With LDA, we obtain for cubic perovskite SrHfO₃ (remark: doubtful: it includes the strain energy of another functional's geometry) a relative total energy (Cmcm phase taken as zero) of 41.35 meV/atom. Calculations on LaAlPb (I4₁md, #109) with rev-vdW-DF2 yield a DOS within ~0.2 eV of EF of 0.410 states/eV per atom. With PBEsol, we obtain for SbNbAs₂I₂ (Imm2, #44) (remark: doubtful: the average over energy may be far from the value at the Fermi level itself, and can even change the other way) a DOS within ~0.4 eV of EF of 0.347 states/eV per atom. With PBE, we obtain for HfSnGeSi₃N₈ (Pm, #6) (at 3 GPa) (remark: doubtful) a mh* (harmonic average over directions) of 1.523 m₀. Calculations on MnO2 (P42nm) (at 12 GPa) with LDA yield a total magnetic moment per atom of 0.00 μB/atom. Calculations on TaNbAs₂ (Imm2, #44) (+0.8% biaxial strain in the (100) plane) with r2SCAN yield a strain energy of 1.751 meV/atom and an average in-plane stress (σxx + σyy)/2 (tensile > 0) of 2.214 GPa. With LDA, we obtain for Sn₂Ge₂SSe₃ (R3̄m, #166) a formation energy from the elements of -0.34 eV per atom. With PBEsol, we obtain for SnSi₅N₈ (Pm, #6) a formation energy from the elements of -0.86 eV per atom. With PBE, we obtain for Pt₂PdNiSi₄ (Pm, #6) (at 10 GPa) a V/N of 13.8 Å³/atom. Calculations on Pb₂TiSnO₆ (I4mm, #107) (+1.6% biaxial strain in the (001) plane, other dimensions held) with r2SCAN yield a mh* (harmonic average over directions) of 0.723 m₀, a strain energy of 6.662 meV/atom and an average in-plane stress (σxx + σyy)/2 (tensile > 0) of 5.363 GPa. Calculations on NiGaF₅ (Cmcm, #63) with PBE+U yield a V/N of 12.7 Å³/atom. With PBE, we obtain for MgZnTe₂ (R3m, #160) a lowest optical-branch frequency at the BZ center (negative for an imaginary mode) of 40.20 cm-1. Calculations on InAl (R3̄m, #166) (at 4 GPa) with SevenNet-l3i5 (machine-learned potential) yield a V/N of 20.5 Å³/atom. Calculations on PrBi2O4Cl (P4/mmm) with r2SCAN (remark: doubtful: it includes the strain energy of another functional's geometry) yield a formation energy from the elements of -2.24 eV per atom. With MACE-MPA-0 (machine-learned potential), we obtain for YScAlN₃ (C2/m, #12) (+2.4% uniaxial strain along [001], other dimensions held) a strain energy of 5.288 meV/atom and a σ (uniaxial, tension positive) of 5.589 GPa. Calculations on PbSnSb₂ (R3m, #160) (at 3 GPa) with PBE+D3(BJ) yield a lattice constant a of 4.161 angstrom, a c lattice constant of 27.73 angstrom, a ρ_calc of 6.822 g/cm3, an avg. NN distance rNN of 2.838 angstrom, a minimum first-shell coordination distance d_min of Pb of 2.943 angstrom and a d_max from Pb to its first coordination shell of 2.943 angstrom.